BaTiO$_3$ [Amm2, no. 38]; DFT-PBEsol; total energy with respect to the P4mm structure -1.02 meV per atom
cubic PbTiO$_3$, started as Pm-3m; DFT (LDA); total energy with respect to the P4mm structure 17.40 meV per atom
Ba$_2$SnTiO$_6$ [Fm-3m, no. 225]; DFT (LDA) (remark: doubtful: it includes the strain energy of another functional's geometry); total energy with respect to the P4mm structure -4.25 meV per atom
cubic SrTiO$_3$, started as Pmmm; SevenNet-l3i5 (machine-learned potential); total energy with respect to the P4mm structure 1.18 meV per atom
BiScO$_3$ [Pm-3m, no. 221]; DFT-PBE (remark: doubtful: it includes the strain energy of another functional's geometry); total energy with respect to the P4mm structure 199.0 meV per atom
Ba$_2$ZrTiO$_6$ [Fm-3m, no. 225]; DFT-PBE; total energy with respect to the P4mm structure 3.51 meV per atom